compound	space group	system	method	remark	result
amorphous porous organosilicate (SiCOH) with a 2:3 molar ratio of methyl groups to silicon (Si₂₇C₁₈O₄₅H₅₄ structural model)	-	reaction Si-CH3 + HF → Si-F + CH4 of one molecule with one Si-CH3 bond, at one 1.84 Å bond picked as typical, with the attacked Si bonded to 3 O and 1 C, and the leaving C to 3 H and 1 Si at angles of 110°, 111° and 112° to the bond	rev-vdW-DF2 on r2SCAN+rVV10 geometries	barely checked against measurements; the glass is a bond-switching model; probably about 0.2 eV too low, to judge by coupled cluster on molecules	transition-state energy (relative to the free gas and the empty glass) 1.43 eV; activation barrier (from the molecule's lowest state beside the bond) 1.90 eV
clean α-Al₂O₃(0001) surface	-	ordered monolayer of the alcohol C10H5F17O (R-OH → RO* + H*, R = 1H,1H,2H,2H-perfluorodecyl, H* on a surface anion)	BEEF-vdW on rev-vdW-DF2 geometries	not checked against measurements; a small difference, which magnifies errors; at one density or more, a surface atom has sunk, which raises the work function, and another form may be as low	reaction energy per added molecule (on going from 2.04 to 2.56 per nm², negative if favourable) -0.5 eV
hydroxylated (101) face of α-cristobalite SiO₂ with 4.9 OH nm⁻² present as single silanols	-	band of the antisymmetric Si-O stretch of O bonded to two Si (one mode per cell) at the reacting site after the step O-H* + Si(nPr)Cl3 → O-SiCl3* + C3H8, 1.6 nm² cell	PBEsol	such values missed their lab check in r2SCAN+rVV10; the product may have lower forms	harmonic wavenumber 1112 cm-1
adsorption structure of HF on bare, non-hydroxylated β-Si₃N₄(0001)	-	coverage 0.67 per nm², reacted: split into F (on Si) and H (on N), 1 F-H bond opened	ωB97M-V//r2SCAN+rVV10	not checked against measurements; the surface is metastable, as it has a lower form	reactive adsorption energy from the gas (negative if exothermic) -4.21 eV
hydrogen interstitial (H_i) in amorphous Ga-Zn oxide with Ga:Zn = 1:5	-	Fermi level at the conduction band minimum, against ½H2	HISS	a learned potential made the glass; not checked against measurements	standard deviation over samples of the formation energy at the most stable site (charge +1) 0.16 eV; standard deviation over samples of the formation energy at the most stable site (charge -1, counting only the hydride at -1) 0.34 eV
dimerized Si(100) (2×1) fully covered by OH/H pairs, one per dimer, with the OH groups in line along one side of the row	-	N atom (bonded to 2 C and Ta; N-C 1.45 Å, N-Ta 2.06 Å; one of 4 alike) of intact adsorbed Ta(NMe2)5, coverage 0.85 per nm²	HSE06 ΔSCF on r2SCAN+rVV10 geometries	not checked against measurements	core-level N 1s binding-energy shift (relative to N bonded to 2 C and Ta in gaseous Ta(NMe2)5, 1.44, 1.45 and 2.03 Å from its heavy neighbours) -0.80 eV
bcc Mo Σ11 (332)[11̄0] symmetric tilt grain boundary containing In	-	most stable site, one solute atom per 0.93 nm²	r²SCAN	-	shortest In-Mo distance from the solute 2.78 Å; Bader charge of the In solute 0.00 e; Voronoi volume of the In solute 18.7 Å³
B2 Ir1 V2	No. 58	r2SCAN structure, axes c < a < b	HSE06 + Boltzmann transport with a constant relaxation time	the same calculation in r2SCAN missed its lab check on Hall coefficients for a constant mean free path; a component's sign depends on the scattering that is assumed; so anisotropic that a polycrystal's value can lie far from the mean	ordinary weak-field Hall coefficient at 295 K (negative if electron-like) (field along a) -1.57 ×10⁻¹⁰ m³/C; ordinary weak-field Hall coefficient at 295 K (negative if electron-like) (field along b) -0.156 ×10⁻¹⁰ m³/C; ordinary weak-field Hall coefficient at 295 K (negative if electron-like) (field along c) -0.534 ×10⁻¹⁰ m³/C; ordinary weak-field Hall coefficient at 295 K (negative if electron-like) (averaged over directions) -0.752 ×10⁻¹⁰ m³/C
amorphous In-Ga-Zn oxide (In:Ga:Zn = 5:1:6)	-	O atom (bonded to 2 In and 2 Zn; 2.42 Å from the defect) at interstitial H (charge -1; as a hydroxyl; nearest metals Zn at 2.3 Å, Zn at 2.4 Å, Zn at 2.8 Å, Zn at 2.8 Å and In at 2.8 Å)	r²SCAN	such values missed their lab check; a learned potential made the glass; it may ionize in a larger cell; metals trap two of the electrons, and in HSE06 such forms are almost never as stable as charge +1; includes a lasting rearrangement of the glass	quadrupole coupling C_Q of ¹⁷O -1.89 MHz; field-gradient asymmetry η 0.29
dissociation of adsorbed SiH₃CH₃ into adsorbed CH₃ and SiH₃ on Si-terminated C49 TiSi₂(021) (lattice parameters a < c < b)	-	-	rev-vdW-DF2	-	C-Si distance in the transition state (breaking bond) 2.29 Å; magnitude of the transition state's imaginary frequency (rigid slab) 401 cm-1; net Bader charge on the adsorbate in the transition state -0.36 e; zero-point correction to the forward barrier -0.06 eV
gaseous GaH(NMe3)	-	name: hydrido(trimethylamine)gallium	binary-encounter-Bethe (BEB) theory on Hartree-Fock orbitals with an ωB97M-V threshold	not checked against measurements	total electron-impact ionization cross section at 50 eV 13.8 Å²; total electron-impact ionization cross section at 70 eV 14.4 Å²; total electron-impact ionization cross section at 100 eV 13.9 Å²; total electron-impact ionization cross section at 200 eV 11.1 Å²; total electron-impact ionization cross section at 500 eV 6.63 Å²; total electron-impact ionization cross section at 1000 eV 4.09 Å²
amorphous oxide of Ga and Zn in the atomic ratio 1:1	-	O atom (bonded to 1 Ga and 2 Zn; 3.14 Å from the defect) at an O vacancy (charge +2; the missing O was bonded to 2 Ga and 2 Zn; nearest metals Ga at 2.5 Å, Zn at 2.6 Å, Zn at 3.0 Å, Ga at 3.1 Å and Zn at 3.1 Å)	r²SCAN	such values missed their lab check; a learned potential made the glass	quadrupole coupling C_Q of ¹⁷O 3.96 MHz; field-gradient asymmetry η 0.40
gaseous Si(vinyl)Cl3⁻	-	doublet, anion of: trichloro(vinyl)silane	ωB97X-D3(BJ)	-	zero-point energy 1.275 eV
free pair of neutral magnesium and zinc atoms	-	lowest electronic state found, spin-unrestricted	scalar-relativistic r2SCAN	-	net number of unpaired spins (0.5 Å apart) 2; net number of unpaired spins (0.6 Å apart) 2; net number of unpaired spins (0.7 Å apart) 4; net number of unpaired spins (0.9 Å apart) 2; net number of unpaired spins (1 Å apart) 2; net number of unpaired spins (1.1 Å apart) 2
ordered Hf₀.₅Zr₀.₅O₂	No. 7	H–vacancy complex (Hᵢ–V_{O}), polar orthorhombic phase, Hf and Zr in alternate (001) planes, charge -2, spin 1/2, on the O site with 1 Hf and 2 Zr at a mean 2.11 Å, about C1 symmetry, nucleus: O with 2 Hf at 2.02 to 2.08 Å and 1 Zr at 2.15 Å, 3.24 Å from the atom with the most spin	HSE06	-	isotropic ¹⁷O hyperfine coupling a -9.31 MHz; axial ¹⁷O hyperfine coupling b (A∥ = a + 2b) -4.79 MHz; quadrupole coupling eQVzz/h of ¹⁷O 1.89 MHz; field-gradient asymmetry η 0.23; net spin on the atom (in its Voronoi cell) 0.050 electrons; net s spin on the atom (in its PAW sphere) 0.001 electrons
SiF2 adsorbed on Ir(111)	-	-	detailed balance with unit sticking on optB88-vdW//rev-vdW-DF2	the same calculation in rev-vdW-DF2 missed its lab check on binding energies	log10 of the desorption rate constant in s⁻¹ (200 °C) -15.2; log10 of the desorption rate constant in s⁻¹ (300 °C) -9.6; log10 of the desorption rate constant in s⁻¹ (400 °C) -5.8